We ran HSE06 on K2TeO3 (space group P-3) and found that its calculated electronic band gap is 4.76 eV.
We ran HSE06 on NaHF(BF$_{4}$) (space group Pc) and found that its calculated electronic band gap is 10.13 eV.